Calculated properties

the Ta-Mo compound Ta5Mo [#2] was studied in r²SCAN, where its density of states within about 0.4 eV of the Fermi energy equals 1.071 states/eV per atom.
Within PBEsol, the Ta-V-Au compound TaVAu10 [#44] (remark: not the ground state) is found to have a density of states within about 0.4 eV of the Fermi energy of 0.557 states/eV per atom, a spin polarization ratio near the Fermi energy of 17.11 %, a Hill shear modulus of 49.55 GPa, a VRH-averaged elastic modulus E of 136.1 GPa, a highest Gamma-point phonon wavenumber of the calculated cell of 193.5 cm⁻¹ and a maximum site-projected spin moment of 1.737 μ_B.
Within r²SCAN, ordered Ba0.5Ca0.5CuAs0.5P0.5 [#12] is found to have a density of states within about 0.4 eV of the Fermi energy of 0.146 states/eV per atom.
the cobalt aluminum silicide Co4AlSi3 [#229] was studied in PBEsol, where its density of states within about 0.4 eV of the Fermi energy equals 0.558 states/eV per atom, its spin polarization ratio near the Fermi energy equals -32.30 %, its Hill shear modulus equals 93.18 GPa, its VRH-averaged elastic modulus E equals 246.2 GPa, its highest Gamma-point phonon wavenumber of the calculated cell equals 407.6 cm⁻¹ and its maximum site-projected spin moment equals 0.656 μ_B.
Within r²SCAN, HfGeSe4 [#88] (+2.4% strain along the [100] axis, no transverse cell relaxation) is found to have a density of states within about 0.4 eV of the Fermi energy of 0.261 states/eV per atom, a ΔE vs. the undeformed cell of 5.497 meV per atom and a uniaxial tensile stress (negative in compression) of 3.094 GPa.
Within r2SCAN+rVV10, ordered WVS0.5Se3.5 [#156] is found to have a density of states within about 0.4 eV of the Fermi energy of 0.199 states/eV per atom, a spin polarization ratio near the Fermi energy of -21.88 % and a maximum site-projected spin moment of 1.075 μ_B.
the La-Co-Al compound LaCo4Al [#65] was studied in optB88-vdW, where its density of states within about 0.4 eV of the Fermi energy equals 1.354 states/eV per atom, its spin polarization ratio near the Fermi energy equals -56.05 % and its maximum site-projected spin moment equals 1.169 μ_B.
Within LDA, PdTeSe [#14] (+1.6% strain along the [010] axis, no transverse cell relaxation) is found to have a density of states within about 0.4 eV of the Fermi energy of 0.526 states/eV per atom.
Within r²SCAN, the zirconium aluminum gallium carbide Zr6Al2GaC3 [#12] (-3% (001) biaxial strain) is found to have a density of states within about 0.4 eV of the Fermi energy of 0.385 states/eV per atom, a ΔE vs. the undeformed cell of 29.70 meV per atom and a ⟨σ∥⟩ (tension positive) of -9.395 GPa.
ordered Zn0.5Cd0.5Cu2O3 [#25] was studied in PBEsol, where its density of states within about 0.4 eV of the Fermi energy equals 0.321 states/eV per atom, its Hill shear modulus equals 31.67 GPa, its VRH-averaged elastic modulus E equals 85.03 GPa, its ν (Hill average) equals 0.343, its longitudinal sound velocity vl (polycrystalline) equals 4.438 km s⁻¹ and its transverse acoustic velocity vT in polycrystalline form equals 2.172 km s⁻¹.
the Ti-Nb-Co compound TiNbCo10 [#12] was studied in r2SCAN+rVV10 (remark: doubtful), where its density of states within about 0.4 eV of the Fermi energy equals 0.726 states/eV per atom, its spin polarization ratio near the Fermi energy equals -53.75 % and its maximum site-projected spin moment equals 1.786 μ_B.
the titanium vanadium aluminum carbide Ti3V3Al2C4 [#164] (with the lattice vectors of Ti3Ta3Al2C4) was studied in PBEsol, where its density of states within about 0.4 eV of the Fermi energy equals 0.480 states/eV per atom.